Computed values

At the LDA level, tetragonal Cs2InBr4Cl in I4mm shows a theoretical smallest valence-to-conduction band gap at the same k-point of 2.380 eV.
According to r²SCAN, hexagonal Hf4TeS in P-6m2 (ordered, space group P-6m2, 0% unlike pairs) has an average DOS within approximately ±0.4 eV of the Fermi level of 0.385 states/eV per atom.
According to HSE, cubic CdScRhPt in F-43m has a frequency of the lowest Γ-point optical mode (negative values denote imaginary frequencies) of 125.7 cm-1.
According to GGA-PBEsol, a sheet of stannous sulfide has a mh* (harmonic average over directions) of 0.157 m_e.
At the LDA level, orthorhombic In2B3N4As in Imm2 (biaxial ε∥ = +4.5%, (001) plane) (remark: doubtful: the k-mesh, or the interpolation on it, may be too coarse) shows an average DOS within approximately ±0.2 eV of the Fermi level of 0.243 states/eV per atom.
According to r²SCAN, monoclinic AgCuGa2Te3Se in Pc has a mass density of 5.794 g/cm3, an avg. NN distance rNN of 2.522 Å, an a-axis lattice constant of 7.397 Å, a b of 8.584 Å, a c-axis length of 8.493 Å and an angle between the a and c axes of the conventional cell of 124.8 °.
At the GGA-PBEsol level, rhombohedral VIn3O6 in R3 (magnetic moments reversed on every other (10-10) plane) shows a mass density of 6.784 g/cm3 and an avg. NN distance rNN of 2.043 Å.
According to r²SCAN, BeAl2SiN4 in I-42m (remark: doubtful) has a mh* (harmonic average over directions) of 0.727 m_e.
According to vdW-DF2, orthorhombic Cu3AsSeS3 in Ama2 (remark: doubtful: it includes the strain energy of another functional's geometry) has a total energy with respect to the Cm-ordered phase of 2.554 meV atom⁻¹.
According to RS-DDH, orthorhombic C2H6Cl5TaTe in Cmc2_1 (at a pressure of 4 GPa) has a theoretical VBM–CBM gap of 3.14 eV.
At the SevenNet-l3i5 (machine-learned potential) level, rhombohedral IrCoNi2Si8 in R-3m (at a pressure of 6 GPa) shows a volume per atom of 13.2 Å³/atom.
According to rev-vdW-DF2, trigonal HfTa2S2Se4 in P3m1 has a ΔHf of -1.03 eV per atom.
At the TASK level, BaBi2O4 in R-3m shows an average electron effective mass of 1.88 m_e.
According to GGA-PBEsol, rhombohedral Sr3Cr2O8 in R-3m (+1.5% strain applied along the [0001] axis) has a theoretical VBM–CBM gap of 0.00 eV.
At the GW (G0W0@PBE) level, triclinic C14H14N4O6 in P-1 (at a pressure of 3 GPa) shows a theoretical VBM–CBM gap of 4.17 eV.
According to GGA-PBEsol, tetragonal Ba2Cu2MnO2Se2 in I4/mmm has a frequency of the lowest Γ-point optical mode (negative values denote imaginary frequencies) of 37.72 cm-1.
At the GGA-PBEsol level, rhombohedral CsClF6 in R-3m (remark: doubtful: two programs disagree under PBEsol) shows a real refractive index (193 nm) of 2.568 and an extinction coefficient κ (λ = 193 nm) of 0.050.
At the SevenNet-l3i5 (machine-learned potential) level, Ti3MoSe6 in R-3 shows a polycrystalline shear modulus in the Voigt-Reuss-Hill approximation of 38.27 GPa, a VRH-averaged elastic modulus E of 96.20 GPa, an elastic stiffness constant C11 of 104.0 GPa, an elastic stiffness constant C12 of 40.59 GPa, an elastic stiffness constant C13 of 47.79 GPa and an elastic stiffness constant C33 of 114.9 GPa.
At the PET-OMAD-S (machine-learned potential) level, ZrVMo2N4 in P-1 shows a volume per atom of 10.0 Å³/atom.
According to MS-B86bl, orthorhombic TbNiC2 in Amm2 has an average DOS within approximately ±0.2 eV of the Fermi level of 0.885 states/eV per atom, a mean Fermi velocity ⟨vF⟩ of 1.336 10⁵ m/s, a spin polarization near the Fermi level of -71.08 % and a maximum local spin moment of 5.767 μ_B.
At the DD-r2SCANH level, C10H8N2Se2 in P21/c shows a theoretical VBM–CBM gap of 4.11 eV.
According to PET-OMat-S (machine-learned potential), monoclinic Mg3SnGe5P6 in Cm has a polycrystalline shear modulus in the Voigt-Reuss-Hill approximation of 29.13 GPa, a VRH-averaged elastic modulus E of 72.39 GPa, a Poisson's ratio (Voigt–Reuss–Hill average) of 0.243, a vL (polycrystal) of 4.556 km s⁻¹, a polycrystalline transverse sound velocity of 2.656 km s⁻¹ and a Debye temperature from elastic constants of 323.9 K.
At the rev-vdW-DF2 level, monoclinic GaAl2Se3 in C2/m (in the GaAl2Te3 lattice) shows a mh* (harmonic average over directions) of 0.937 m_e.
According to HSE, trigonal zinc titanium nitride in P3m1 has a theoretical smallest valence-to-conduction band gap at the same k-point of 2.489 eV and a mh* (harmonic average over directions) of 0.413 m_e.